Simulation summary

compound, method, unrelaxed work of separation W_sep [J m-2], monolayer–substrate separation [angstrom], contact work function [eV], ΔE_vac on adding the sheet [eV]
monolayer PbI2 on VTe2, r2SCAN+rVV10, 0.196, 3.779, 4.828, -0.073